When Sr$_{6}$Ca$_{2}$YO$_{9}$ (space group P$\bar{3}$m1) is calculated with phonons alone in r2SCAN, at 300 K, the electron mean free path λ at 300 K (r2SCAN, with any SOC correction) is 5.9 nm and the phonon-limited electrical resistivity at 300 K is 127.88 μΩ-cm.
When TiCoRuAl (space group F$\bar{4}$3m) is calculated with r2SCAN meta-GGA, the formation energy is -0.74 eV/atom.